Calculated properties

- O vacancy with added 2 H near the interface of SiO2 on Si(001) (model 3), 5.6 Å into the amorphous SiO2 from interface 1: HISS (remark: one site in one model; one charge is only metastable; the passivant doesn't stay bonded at the defect; includes a wider rearrangement of the stack; its rebonding leaves an atom further out short of a bond; the defect moves or rebonds away from this site; the same calculation in HSE06 missed its lab check) (+4/0) charge transition level above the Si VBM -1.28 eV
- Si vacancy near the Si3N4/Si(001) interface, 2.5 Å into the Si from interface 1, at a site bonded to 4 Si: TASK (remark: one site in one model; includes a wider rearrangement of the stack; the carrier is trapped on other atoms nearby; its rebonding leaves an atom further out short of a bond; not converged with the cell's size; the same calculation in HSE06 missed its lab check) (+1/0) charge transition level above the Si VBM 0.11 eV, (0/-1) charge transition level above the Si VBM 0.42 eV, (-1/-2) charge transition level above the Si VBM 0.80 eV
- an O vacancy near the interface of Si4O5N2 on Si(001), 4.8 Å into the amorphous Si4O5N2 from interface 2, at a site bonded to 2 Si: HSE (remark: one site in one model; a metastable level; the carrier is trapped on other atoms nearby; its rebonding leaves an atom further out short of a bond; not converged with the cell's size; this method missed its lab check) (+2/+1) charge transition level above the Si VBM 0.21 eV, E_CBM(Si) − ε(+2/+1) 0.91 eV, +2/+1 trap level above the valence band edge of amorphous Si4O5N2 2.58 eV, E_c − E(+2/+1), amorphous Si4O5N2 3.43 eV
- H_i near the interfaces of HfO2 with a SiO2 interlayer on Si(110), 0.6 Å into the Si from interface 1, the upper (110) face of Si against SiO2, bonded to 1 Si at charge +1, bonded to 1 Si at charge -1: r²SCAN (remark: one site in one model; its depth differs with its charge; the same calculation in HSE06 missed its lab check) (+1/-1) charge transition level above the Si VBM 0.68 eV